First-principles data

## m-hafnium oxide, Ti–vacancy defect pair (Ti_Hf–V_O), charge +1, spin 1/2, on the O site with 3 Hf at a mean 2.08 Å, about C1 symmetry
PBEsol on HSE06 geometries results
net spin on all the Hf atoms: 0.10 electrons
net spin on all the O atoms: 0.16 electrons
net spin on all the Ti atoms: 0.75 electrons